Compound, Space group, System, Theory, Remark, Result, observed
AlAsBN, "Cm, #8", "neutral interstitial hydrogen atom, under -1.5% of biaxial strain in the (10-10) plane (on the ordered crystal's own axes), 36-atom cell, from the pure elements", PBE, doubtful: it includes the strain energy of another functional's geometry, formation energy 0.90 eV, -
scandium aluminum nitride ScAlN2, -, "thin (11-20)-oriented layer, about 9 Å thick ({110} on the underlying cubic axes), with B for the outermost Al", PBE, -, electron affinity 2.85 eV, -
GeO6SnZn2, "R3, #146", "antimony on the germanium site, 1 in 4", WC, -, theoretical widest gap near the Fermi level 0.787 eV; theoretical gap between filled and empty levels 0.000 eV, -
AgAuHg2I2Te2, "Pmc2_1, #26", -, r²SCAN, doubtful: it includes the strain energy of another functional's geometry, energy of mixing from AgHgTeI and AuHgTeI in the Pmma structure -0.301 meV/atom, -
Co2IrNi4PtSi8, "Pm, #6", -, r²SCAN, -, density of states within about 0.4 eV of the Fermi level 0.289 states/eV per atom, -
BGaP2, "R3m, #160", -, PET-OMAD-S (machine-learned potential), -, volume 15.5 Å³/atom, -
α-cristobalite germanium dioxide(001) surface, -, 9.1 Å film, revPBE+D3, -, theoretical band gap 1.90 eV, "bulk GeO2 (rutile, P42/mnm): optical gap = 5.35 eV (direct-allowed transition)"
ScGa3Al2N6, Cm, -, PBEsol, -, volume 11.5 Å³/atom, -
tantalum niobium nitride Ta4Nb2N3, "Cm, #8", -, PBEsol, -, formation energy -1.08 eV/atom, -
TiW3 intermetallic, "C2/m, #12", "(100) face, 13.4 Å film", LDA, doubtful: it includes the strain energy of another functional's geometry, surface energy 3.51 J/m2, -
GeO4Si(100) surface, "P-42_1m, #113", 6.5 Å film, PBEsol, -, surface energy 1.13 J/m2, -
AgAl intermetallic, "R-3m, #166", "(11-20) face, 10.4 Å film", LDA, -, density of states within about 0.2 eV of the Fermi level 0.397 states/eV per atom, -
vanadium cobalt silicide VCoSi, "Pnma, #62", -, PBEsol, -, density of states within about 0.4 eV of the Fermi level 0.750 states/eV per atom, -
BaSrTiMnO6, Pmmm, -, MACE-MPA-0 (machine-learned potential), -, volume 12.4 Å³/atom, -
LiCu3 intermetallic, "I4/mmm, #139", "(100) face, 3.6 Å film", PBEsol+D3(BJ), doubtful, density of states within about 0.2 eV of the Fermi level 0.269 states/eV per atom, -
Al12AsP10Sb, "Amm2, #38", -, PBE, -, formation energy -0.56 eV/atom, -
β-mercury sulfide(110) surface, -, 10.4 Å film, WC, -, ionization energy 5.31 eV, HgS (phase not stated): ionisation energy = 5.9 eV (photoelectric threshold)
magnesium hafnium nitride MgHfN2, "I-42d, #122", "(110) face, 8.6 Å film", HSE06@PBE, -, electron affinity 2.34 eV, -
GeSi5, P3m1, "In substituting for Ge (site 2 of 2), 1 in 6", PBE, -, substitution energy 1.17 eV, -
bcc vanadium(311) surface, -, 6.8 Å film, PBEsol, -, work function 3.87 eV, V (Im-3m): work function = 4.1 eV
As2In3Sb(11-20) surface, "P3m1, #156", 8.8 Å film, PBEsol, -, theoretical band gap 0.76 eV, -
B27 titanium monosilicide(001) surface, -, 9.9 Å film, WC, -, work function 3.84 eV, -
Al4In2PAs5, Pm, -, WC, -, hole mass (harmonic mean over directions) 0.187 m_e, -
GeSe4Sn, "I-4, #82", "indium on the tin site, 1 in 5", MS2, -, net spin moment of the cell 0.929 μB; largest spin moment on one atom 0.083 μB, -
Co2Si-type distrontium germanide(110) surface, -, 8.8 Å film, PBE+D3(BJ), -, work function 1.48 eV, -
hafnium zirconium titanium oxide HfZrTi2O8, "Pmm2, #25", "nitrogen on the oxygen site (site 4 of 8), 1 in 16", SevenNet-l3i5 (machine-learned potential), -, substitution energy 5.40 eV, -
lanthanum scandium iron oxide La2ScFeO6, "P-6m2, #187", "(11-20) face, 3.8 Å film", PBE, not the ground state, largest spin moment on one atom 2.306 μB, -
HfS2Se2Ti, "Pm, #6", "nanosheet, 2 layers", PBE+D3(BJ), -, work function 5.51 eV, -
wurtzite GeSi, -, -, PBEsol, -, theoretical smallest direct gap 0.390 eV, -
Nb3Mo3N4, P4mm, -, PBE, -, density of states within about 0.4 eV of the Fermi level 0.388 states/eV per atom, -
2H-WS2, P63/mmc, "neutral Cu interstitial, 24-atom cell, W-rich", r²SCAN, doubtful: it includes the strain energy of another functional's geometry, formation energy 1.84 eV, -
In6PAs5, P3m1, "Sb substituting for As (site 2 of 5), 1 in 20", PBEsol+D3(BJ), doubtful: it includes the strain energy of another functional's geometry, substitution energy 0.46 eV, -